Computed values

Crystal, System, Functional, Remark, Result
amorphous SiO2 with a surface OH density of 4.1 nm⁻², "Ga atom (bonded to 3 O of the surface) of the adsorbed product of the step O-H* + (O)2GaEt* → (O)3Ga* + C2H6 (earlier: GaEt3 binds at O-H and loses Et as C2H6, then the grafted group loses Et as C2H6 to another O-H), coverage 0.69 per nm²", HSE06 ΔSCF on r2SCAN+rVV10 geometries, "not checked against measurements; one small patch, and a learned potential made the glass; the surface is metastable, as it has a lower form; the product may have lower forms", core-level Ga 2p3/2 binding-energy shift (relative to Ga bonded to 3 C in gaseous GaEt3) 2.65 eV
amorphous InGaZnO4 with a surface OH density of 6.9 nm⁻², "surface Ga atom (bonded to 3 O, and to C of the adsorbate; 1.1 Å below the adsorbate-free surface's top heavy atom) beside intact adsorbed CF2, coverage 0.86 per nm²", r2SCAN ΔSCF on r2SCAN+rVV10 geometries, "its lab check passed, but had no case like this; one small patch, and a learned potential made the glass; the surface is metastable, as it has a lower form; a bond of the surface opens", "binding energy offset of the gallium 2p3/2 photoemission peak from the substrate's own peak 0.40 eV; Ga 2p3/2 CLS in the initial-state approximation, relative to the substrate peak 0.19 eV; relaxation contribution to the Ga 2p3/2 chemical shift with respect to the substrate peak 0.21 eV"
clean (10-10)-oriented GaN surface, "surface Ga atom (bonded to 3 N, and to O of the adsorbate; level with the adsorbate-free surface's top heavy atom; Ga-N 1.90 to 1.93 Å, Ga-adsorbate O 1.87 Å) beside reacted acetylacetone (enol) (split into C5H7O2 (on Ga) and H (on N)), coverage 1.01 per nm²", PBEsol ΔSCF on r2SCAN+rVV10 geometries, "its lab check passed, but had no case like this; other products may be lower", binding energy offset of the gallium 2p3/2 photoemission peak from the substrate's own peak 0.64 eV